Simulation summary

formula & symmetry & functional & binding energy of a hydrogen-like donor [meV] & orbital radius of a hydrogen-like donor [Å] & static permittivity that screens a point charge \\
\hline
Mg3BN3 & P63/mmc & r2SCAN meta-GGA & 85.4 & 10.2 & 8.3 \\
Cd1 Hf1 Mg1 S4 & No. 74 & r2SCAN+rVV10 & 16.7 & 23.8 & 17.9 \\
AgZn2AlTe4 & P-42m & r2SCAN+rVV10 & 17.6 & 40.2 & 10.2 \\
LiCuMgSe2 & P3m1 & r2SCAN meta-GGA & 10.2 & 47.9 & 14.7 \\
As2 Ca1 Si1 & No. 122 & r2SCAN meta-GGA & 16.4 & 20.2 & 22.0 \\
Ag2 Ge1 Hg1 S2 Se2 & No. 1 & r2SCAN meta-GGA & 7.3 & 66.4 & 14.8 \\
Ba1 Cu1 S3 Y1 & No. 63 & r2SCAN meta-GGA & 58.2 & 8.9 & 14.1 \\
Ga2 Hg1 P4 Sn1 & No. 82 & r2SCAN+rVV10 & 5.9 & 86.8 & 14.2 \\
LaAcO2S & P3m1 & r2SCAN+rVV10 & 60.9 & 7.9 & 15.0 \\
Br1 Cd1 Cl2 Rb1 & No. 127 & r2SCAN+rVV10 & 75.99 & 10.5 & 10.1 \\
Mg1 Sr1 Te2 & No. 10 & r2SCAN+rVV10 & 64.6 & 12.0 & 9.3 \\
Ca3 Li1 Mg3 S8 Y1 & No. 166 & r2SCAN meta-GGA & 49.5 & 10.3 & 14.0 \\
Hg3 Mg1 S4 & No. 121 & r2SCAN+rVV10 & 5.9 & 75.6 & 16.3 \\
Pb2 Ra1 Se2 Te1 & No. 164 & r2SCAN+rVV10 & 1.1 & 110.5 & 59.7 \\
Be1 Cd4 Te5 & No. 82 & r2SCAN+rVV10 & 15.3 & 45.1 & 10.4 \\
As12 Ga14 In1 Sb3 & No. 82 & r2SCAN+rVV10 & 3.0 & 165.7 & 14.3 \\
CsMgI3 & P63/mmc & r2SCAN+rVV10 & 167.26 & 6.1 & 8.2 \\
N2 Si1 Sr1 & No. 122 & r2SCAN meta-GGA & 114.02 & 4.6 & 14.2 \\
In10 Mg1 S6 Se10 & No. 10 & r2SCAN+rVV10 & 5.9 & 79.0 & 15.4 \\
Ba1 Ga3 La1 O7 & No. 35 & r2SCAN meta-GGA & 57.63 & 10.9 & 11.6 \\
Cd2 Cl6 Cs1 Rb1 & No. 31 & r2SCAN+rVV10 & 74.09 & 11.1 & 9.6 \\
pyrite-type MgSe2 & Pa-3 & r2SCAN+rVV10 & 111.9 & 6.5 & 9.9 \\
As12 Hg4 Mg8 Pb1 Sr5 & No. 12 & r2SCAN+rVV10 & 7.8 & 34.2 & 26.6 \\
Be1 Cd8 Te9 & No. 21 & r2SCAN+rVV10 & 3.3 & 111.0 & 19.6 \\